Simulation summary

Within RPBE-D3//r²SCAN+rVV10, GaEt3 adsorbed on fluorinated bixbyite In2O3(111), with 10.1 F per nm² (molecular adsorbate, areal density 0.56 nm⁻²) (remark: not checked against measurements; its spin isn't that in which it was relaxed; the gap nearly closes, so it's sensitive to the cell and method; one of several forms of this termination; at best metastable, as a reacted form is lower in r2SCAN+rVV10) is found to have an energy of adsorption, negative when adsorption is favorable of -1.32 eV.
baddeleyite-type (P21/c) ZrO₂ with Ge substituting 3.12% of the cations and uncompensated vacancies on 3.12% of the O sites (relaxed lattice parameters and positions (zero stress), one Zr₃₁GeO₆₂ SQS, no configurational averaging) was studied in HSE06 (remark: not checked against measurements), where its computed energy gap (counting any defect levels) equals 2.2 eV.
The reaction Hf(MeCp)2Me(OMe) → C14H19HfO* + H* (by C-H scission; Hf(MeCp)2Me(OMe) = methoxo(methyl)bis(methylcyclopentadienyl)hafnium) at a full inhibitor layer of acetic acid (bound by AcOH → C2H3O2* + ½ H2; 7.6 per nm²) on pristine Ru(0001) (in-plane cell area 1.57 nm², pressure of the gas 10 Pa) was studied in transition-state theory on r²SCAN+rVV10 (remark: not checked against measurements; from a constrained structure, not a true saddle; the final products' energy is unknown; the inhibitors move aside, over an unknown barrier; with estimated vibrations), where its base-10 logarithm of the per-site net rate in s⁻¹ at 150 °C, assuming no competing reactions equals -47.3, its base-10 logarithm of the per-site net rate in s⁻¹ at 250 °C, assuming no competing reactions equals -39.2 and its base-10 logarithm of the per-site net rate in s⁻¹ at 350 °C, assuming no competing reactions equals -33.6.
Substitutional boron on the aluminum site in AlN (charge +1, spin 1/2, about Cs symmetry, nucleus: Al with 4 N at 1.86 to 1.88 Å, 1.88 Å from the atom with the most spin, mean of 2 alike) was studied in DD-PBE0 on HSE06 geometries, where its atomic spin population (Voronoi partitioning) equals 0.000 electrons.
Within a collision-limit estimate on r²SCAN-D4//PBE0-D3(BJ), the gas-phase reaction ReO3F → ReO3 + F (remark: not checked against measurements) is found to have a log₁₀ of the upper-bound high-pressure-limit rate coefficient in s⁻¹ at 200 °C of -42.0, a log₁₀ of the upper-bound high-pressure-limit rate coefficient in s⁻¹ at 300 °C of -31.6 and a log₁₀ of the upper-bound high-pressure-limit rate coefficient in s⁻¹ at 400 °C of -24.3.
the conversion of adsorbed Ta(CH₃)₃Cl and adsorbed AlH(CH₃)₂Cl into adsorbed TaH(CH₃)₃Cl and adsorbed Al(CH₃)₂Cl on Al-terminated Al₃Ta(110) was studied in rev-vdW-DF2 (remark: this method missed its lab check), where its E_a relative to separately adsorbed reactants equals 0.96 eV.
Within transition-state theory on ωB97M-V//r²SCAN+rVV10, TiBr4 adsorbed on a-Si₃N₄ slab terminated by NH₂ (4.3 nm⁻²) and NH (4.3 nm⁻²) (in-plane cell area 1.16 nm², pressure of the gas 10 Pa) (remark: not checked against measurements; includes a surface proton's move; one patch of a glass that a learned potential made; the slab has a lower form) is found to have a base-10 logarithm of the equilibrium fractional coverage of the intact adsorbate at 250 °C, without reactions of 0.0.
Within B2GP-PLYP-D3(BJ)//ωB97X-D3(BJ), the reaction SiClBrI(g) + e⁻ → SiClBr(g) + I⁻(g) (remark: not checked against measurements) is found to have a 0 K thermochemical threshold energy of -1.43 eV.
the gas-phase dissociation AlHMeCl → AlMeCl + H was studied in PBE0-D3(BJ)//ωB97X-D3(BJ) (remark: not checked against measurements), where its bond strength (BDE, 0 K) equals 3.36 eV.
Within B3LYP-D4/C-PCM with no outer waters, [WO₂(C₂H₄NO₂)(OH)₂]- (solvent: water) (distorted octahedral, singlet, ligand bound by 1 amine N and 1 carboxyl O; ligand, in any protonation state: glycinate) is found to have a r(W–O_carboxyl) of 2.187 Å, a distance from the W center to the coordinated amine nitrogen of 2.388 Å, a shortest bond length from W to oxo of 1.746 Å, a longest bond length from W to oxo of 1.755 Å and a W–OH distance of 1.965 Å.
Within r²SCAN, an O atom (bonded to 2 In and 2 Zn; 3.21 Å from the defect) at interstitial H (charge +1; as a hydroxyl; nearest metals Zn at 2.5 Å, In at 2.7 Å, Ga at 2.8 Å, Ga at 3.0 Å and In at 3.1 Å) in a-InGaZnO (In:Ga:Zn = 3:1:2) (remark: such values missed their lab check; a learned potential made the glass; the structure isn't a minimum in HSE06) is found to have an electric quadrupole coupling constant C_Q of the O-17 nucleus of 3.64 MHz and a η_Q of 0.79.
Within r²SCAN+rVV10 with HSE06 band edges, interstitial H in monoclinic As2Se3 in P21/c (with the pure elements as reservoirs) (remark: a lower state may be missing; not checked against measurements) is found to have a formation energy with the Fermi level at midgap of 0.77 eV and a thermodynamically stable charge state at E_F = E_VBM + E_g/2 of 1 e.
The reaction O-H* + InCp → O-In* + CpH (first ligand exchange) on OH-terminated β-Ga₂O₃(010) with 5.8 terminal OH/nm² plus 5.8 bridging OH/nm² (A = 1.37 nm² per surface cell) was studied in rev-vdW-DF2//r²SCAN+rVV10 (remark: r2SCAN+rVV10 missed its lab check on barriers), where its surface reaction barrier from the adsorbed reactant, E_act equals 0.64 eV, its transition-state energy relative to the separated reactants equals 0.03 eV, its reverse reaction barrier relative to the adsorbed product state equals 0.87 eV and its ΔE‡_overall, largest rise from any state to a subsequent one, desorption step included equals 0.64 eV.
Within ωB97M-V//r²SCAN+rVV10, the ligand transfer O* + SF4 → O-SF3* + F*, which hands F to a top Ti atom (originally bonded to 5 O) on clean anatase TiO₂ (101) slab (surface area of 1.55 nm² per cell) (remark: not checked against measurements; a ligand has nearly transferred in the adsorbed state) is found to have an E_ads of the reactant prior to reaction (more negative = stronger binding) of -1.02 eV.
Within HSE06 on r²SCAN+rVV10 geometries, tetragonal (P42/nmc) ZrO₂ co-doped with 6.25 at.% Y and 6.25 at.% Ta (cation basis) (film constrained in plane to the (001) net of the polar phase, biaxially strained by 0%, own lowest-energy orientation, alloy modeled by one Zr₂₈Y₂Ta₂O₆₄ SQS) (remark: not checked against measurements) is found to have an E_HOMO − E_HOMO(polar Pca2_1 film), anion-aligned of -0.16 eV and an anion-aligned conduction band edge, with the polar Pca21 film's conduction band edge as zero of 0.13 eV.
the first saddle point along the Si–Ge bond-breaking path for Si(GeH₃)(OH)₂-GeH₃ (SiGe cluster model) + H2O in the aqueous phase (3 further explicit waters, in pure water, associative path; at this point: Si-O forms and H transfer) was studied in B3LYP-D4/C-PCM, where its r(Si–Ge_leaving) equals 2.586 Å, its unsigned wavenumber of the imaginary mode equals 279 cm^-1, its d(Si–O) of the forming bond equals 1.820 Å and its angle θ between the incipient bond and the bond to the leaving group (LG) equals 179 deg.